## BN (space group F-43m), N vacancy at the intrinsic stacking fault on (111), charge +1
PBEsol on r²SCAN geometries results
remark: not checked against measurements
dopant segregation energy at the site closest to the fault plane, taken from the side of the polar fault with the lower dopant energy, negative values meaning segregation is favored: 0.257 eV
minimum segregation energy over sites near the planar fault, for the side of the polar fault on which the defect has the lower energy, negative if bound to the fault: 0.051 eV

## amorphous In-Zn-O with In:Zn = 1:1, O atom (bonded to 2 In and 1 Zn; 3.24 Å from the defect) at interstitial H (charge +1; as a hydroxyl; nearest metals Zn at 2.4 Å, In at 2.5 Å, Zn at 2.6 Å, In at 2.7 Å and Zn at 2.7 Å)
HSE06 on r²SCAN geometries results
remark: such values missed their lab check; a learned potential made the glass; includes a lasting rearrangement of the glass
C_Q (e²qQ/h) of ¹⁷O: 4.53 MHz

## rutile germania, Zn_i center, atoms exchanged with reservoirs of the pure elements
r²SCAN with HSE06 band edges results
remark: a lower state may be missing; not checked against measurements
defect formation energy E^f for a mid-gap Fermi level: 1.50 eV
defect charge state q (EF at midgap): 2 e

## gas-phase reaction Al(C2H5)2(dmap) → Al(CH3NCH2CH(CH3)O)(C2H5)2 + CH3, dmap: 1-dimethylamino-2-propoxide
PBE0-D3(BJ) results
remark: not checked against measurements
ΔrH(298 K): 307.8 kJ/mol
ΔS at 298 K and 1 bar: 195 J/(mol K)

## substrate-free cubic CeO2 film (Fm-3m fluorite phase, (111) orientation, 5 cation layers), with 3 adsorbed H2O per face in a 51 Å² surface unit cell
r²SCAN+rVV10 results
remark: not checked against measurements; sensitive to the arrangement of H
⟨dM–O⟩ for μ_3-O at the higher-E_vac surface: 2.29 angstrom
average partial charge (Bader) of O with cation coordination number 3 at the higher-vacuum-level termination: -1.16 e
⟨dM–O⟩ for μ_4-O at the higher-E_vac surface: 2.35 angstrom
average partial charge (Bader) of O with cation coordination number 4 at the higher-vacuum-level termination: -1.18 e
average bond length of OH bonded to 1 cation on the surface with the higher vacuum level: 2.36 angstrom
average Bader charge of OH bonded to 1 cation on the surface with the higher vacuum level: -0.68 e

## an isolated pair of neutral Cr and Sr atoms, lowest electronic state found, spin-unrestricted
scalar-relativistic r²SCAN results
net unpaired electron count at an internuclear distance of 1.8 Å: 4
net unpaired electron count at an internuclear distance of 2.4 Å: 6
net unpaired electron count at an internuclear distance of 2.6 Å: 6
net unpaired electron count at an internuclear distance of 2.8 Å: 6

## Ruddlesden-Popper phase Sr4Ti3O10, (001) film at -3% biaxial strain, space group Cmce
HSE06 on r²SCAN+rVV10 geometries results
remark: not checked against measurements; the Ruddlesden-Popper cell can't hold tilts that may lower it
calculated VBM–CBM gap: 3.78 eV

## α-cristobalite SiO2(101) surface with 4.9 single silanols/nm², etch step (*O)Si(OH)3 + H3PO4(g) → *OH + Si(OH)3(OPO(OH)2)(g) (H3PO4 breaking the last Si-O back bond; once the site has reacted with 2 H2O), 1.63 nm² supercell
HSE06-D3(BJ)//r²SCAN+rVV10 results
calculated Eg of the thin slab before reaction, surface states included: 7.71 eV
highest occupied orbital energy of the initial slab on the absolute vacuum scale: -9.18 eV
energy of the lowest unoccupied state of the initial slab, referenced to vacuum: -1.48 eV
calculated E_LUMO − E_HOMO of the reacted thin slab (surface states counted, any gas product removed): 7.39 eV
highest occupied orbital energy ε_HOMO of the slab relative to E_vac (post-step, any volatile product removed): -8.68 eV
position of the slab's lowest empty electronic level after the step and loss of any gaseous product (vacuum level set to zero): -1.29 eV

## C (space group Fd-3m), Sb migration by the interstitial mechanism, path: the lowest for long-range travel, charge 0
r²SCAN results
remark: a rival form or path lies close; this method missed its lab check
energy barrier to migration with the cell volume changed hydrostatically by -1.5%: 5.964 eV
energy barrier to migration with the cell volume changed hydrostatically by +1.5%: 5.861 eV
diffusion barrier with -2% equibiaxial strain applied in the (001) plane (most favourable orientation): 5.986 eV
diffusion barrier with +2% equibiaxial strain applied in the (001) plane (most favourable orientation): 5.819 eV
minimum hopping barrier among orientations at ε = -1% under uniaxial stress σ ∥ [110]: 5.702 eV
minimum hopping barrier among orientations at ε = +1% under uniaxial stress σ ∥ [110]: 5.853 eV

## MoSi2 (space group I4/mmm), free-standing 0.68 nm thick (110) film, 3 atomic layers, with 5.6 Cl atoms/nm² adsorbed in an ordered layer on the top face, 300 K, current along [1-1-1]
PBEsol on rescaled r²SCAN geometries results
remark: not checked against measurements
G_ball/W (ΔEF = -0.2 eV): 3.65 G₀/nm
G_ball/W (ΔEF = -0.1 eV): 5.19 G₀/nm
G_ball/W (ΔEF = +0.1 eV): 4.32 G₀/nm
G_ball/W (ΔEF = +0.2 eV): 4.04 G₀/nm

## In4AsP3 (space group P-43m), B_i center, alloy with an ordered atomic arrangement
DD-RSH-CAM results
remark: a charge may not be stable; a lower state may be missing; this method missed its lab check
highest stable defect charge state: 3 e

## borosilicate glass with an atomic ratio B:Si = 4:15 (modeled as Si30B8O72), reaction B-O + H2O → B-OH + H-O of one molecule with one B-O bond, one typical scissile bond of 1.37 Å, first coordination shell of the attacked B: 3 O, of the leaving O: 1 B and 1 Si subtending 130°
r²SCAN on r²SCAN+rVV10 geometries results
remark: barely checked against measurements; the glass is a bond-switching model; probably about 0.2 eV too low, to judge by coupled cluster on molecules
TS energy (relative to the isolated molecule and bare glass): 0.97 eV

## gaseous BMe(OH), name: hydroxo(methyl)boron
ωB97M-V//ωB97X-D3(BJ) results
B 2p character of the excess-electron orbital in the relaxed anion: 40 %
B 2s character of the excess-electron orbital in the relaxed anion: 27 %
H 1s character of the excess-electron orbital in the relaxed anion: 6 %
O 2p character of the excess-electron orbital in the relaxed anion: 5 %
residual weight of the relaxed anion's extra-electron orbital after projecting out the occupied free-atom shells: 18 %
root-mean-square radius of the excess electron's orbital at the optimized anion geometry: 2.1 angstrom

## Al0.67Sc0.33N (wurtzite), In content 4.17% of cation sites, fully relaxed, single Al30Sc16In2N48 SQS, single domain
r²SCAN+rVV10 results
frozen-ion piezoelectric stress coefficient e33: -0.53 C/m2
relaxed-ion minus clamped-ion piezoelectric constant e33: 3.01 C/m2
elastic constant C33 without internal-strain relaxation: 359 GPa

## wurtzite aluminum nitride, (Y_Al–Vac_Al) defect complex, lowest-energy configuration for each charge state
HSE results
remark: not checked against measurements
E_f(strained) − E_f(unstrained) for q = -1 at EF = E_VBM, hydrostatic ΔV/V0 = -1.5%: 284 meV
E_f(strained) − E_f(unstrained) for q = -1 at EF = E_VBM, hydrostatic ΔV/V0 = +1.5%: -295 meV
strain-induced shift in formation energy under -2% in-plane biaxial strain on (001), q = -1, EF = E_VBM: 1060 meV
strain-induced shift in formation energy under +2% in-plane biaxial strain on (001), q = -1, EF = E_VBM: -1168 meV
formation energy at -1% strain under [100] uniaxial stress relative to the unstrained crystal, charge state -1, energetically most favourable orientation, Fermi level at the valence band maximum: 174 meV
formation energy at +1% strain under [100] uniaxial stress relative to the unstrained crystal, charge state -1, energetically most favourable orientation, Fermi level at the valence band maximum: -221 meV

## a-MoO3 with 4.1 OH/nm² (Mo native oxide model), reaction C4H9S* → C4H8 + SH* at a full inhibitor layer of butanethiol (bound by BuSH + OH* → C4H9S* + H2O; 4.1 per nm²), 1.46 nm² surface unit cell
transition-state theory on rev-vdW-DF2//r²SCAN+rVV10 results
remark: r2SCAN+rVV10 missed its lab check on layers' densities and losses; may be too low, as electrons probably enter the slab's coarsely sampled conduction band; one patch of a glass that a learned potential made
Ea for desorption of the gaseous product (Arrhenius, 250 °C): 0.48 eV
log10 of the desorption rate constant of the gaseous product in s⁻¹ at 250 °C: 11.6

## SiF2(ads) → SiF(ads) + F(ads) on Ni-terminated δ-Ni2Si(100) (axes b < a < c)
optB88-vdW//rev-vdW-DF2 results
remark: the same calculation in rev-vdW-DF2 missed its lab check
forward activation barrier from the adsorbed reactant: 0.93 eV
ETS relative to the gas-phase reactant: -1.25 eV

## a-In–Ga–Zn–O with cation ratio In:Ga:Zn = 1:2:1, O atom (bonded to 1 In, 1 Ga and 1 Zn; 3.53 Å from the defect) at an O vacancy holding two H (charge +2; as one H on metal and a hydroxyl; the missing O was bonded to 1 In, 2 Ga and 1 Zn; nearest metals Zn at 1.8 Å, In at 2.0 Å, Ga at 2.4 Å, Ga at 2.8 Å and Ga at 3.2 Å)
r²SCAN results
remark: such values missed their lab check; a learned potential made the glass; includes a lasting rearrangement of the glass
C_Q (e²qQ/h) of ¹⁷O: 5.81 MHz
electric-field-gradient (EFG) asymmetry η: 0.62

## gas-phase electron-impact dissociative ionization HfOF2 + e⁻ → O⁺ + HfF2 + 2e⁻
r²SCAN-D4//ωB97X-D3(BJ) results
remark: not checked against measurements; the spin-orbit correction may lower a closed shell slightly too much
0 K thermochemical threshold energy: 20.79 eV

## Co substituting for Cu at the (211) twin boundary in θ-CuAl2, substituting on the most open Cu site, one solute atom per 0.74 nm²
r²SCAN results
remark: not checked against measurements
impurity segregation energy with respect to a substitutional lattice site in bulk CuAl2 (negative if bound): -0.06 eV

## HfSiO4 (space group I41/amd), vacancy of Si, charge 0, spin 1, about C1 symmetry, nucleus: O with 1 O at 1.21 Å and 2 Hf at 2.39 to 2.64 Å, 1.21 Å from the atom with the most spin
HSE results
remark: a lower, rearranged state exists; the state is in doubt
¹⁷O hyperfine coupling (Axx + Ayy + Azz)/3: -32.2 MHz
anisotropic ¹⁷O hyperfine coupling constant b (A∥ = a + 2b): 35.5 MHz
¹⁷O quadrupolar coupling constant CQ: -10.6 MHz
EFG asymmetry (Vxx − Vyy)/Vzz: 0.24
∫(ρ↑ − ρ↓) dV over the atom's Voronoi cell: 0.765 electrons
l = 0 projected spin population in the atom's PAW sphere: 0.012 electrons

## gas-phase reaction Hf(NMe2)(OiPr)3 → Hf(NMe2)(OiPr)2 + OiPr
r²SCAN-D4//PBE0-D3(BJ) results
remark: not checked against measurements
bond dissociation enthalpy (BDE) at 298 K: 473.1 kJ/mol

## amorphous Ga-Zn-O with Ga:Zn = 1:5, O atom (neighbours Ga at 1.86 Å (which has 3 O), Zn at 2.02 Å (4 O), Zn at 2.07 Å (4 O), Zn at 2.10 Å (4 O); 2.69 Å from the defect) at an O vacancy (charge +1; the missing O was bonded to 2 Ga and 1 Zn; nearest metals Ga at 1.8 Å, Ga at 2.0 Å, Zn at 2.6 Å, Zn at 3.0 Å and Zn at 3.4 Å)
r²SCAN results
remark: not checked against measurements; a learned potential made the glass; this form is never the stable one in HSE06
isotropic ¹⁷O hyperfine constant a_iso: -32.1 MHz
¹⁷O hyperfine principal value (smallest in magnitude): -22.4 MHz
principal ¹⁷O hyperfine coupling constant of intermediate magnitude: -22.4 MHz
largest-magnitude principal value of the ¹⁷O hyperfine tensor: -51.3 MHz

## aluminum antimonide (space group F-43m), (110) APB, with in-plane displacement from the ideal configuration, normal strain ε⊥ = +3%, including work against constant σ⊥
PBEsol on r²SCAN geometries results
remark: not checked against measurements
planar fault energy: 375 mJ/m²